* manganese(II) orthophosphate (Mn3(PO4)2) in P21/c: r2SCAN+U calculated bandgap 3.54 eV